First-principles data

TaSi2 (P6222, No. 180), C40-type structure, tensile axis [0001], uniaxial stress state by r²SCAN => strain energy at 15% tensile strain 283.8 meV atom⁻¹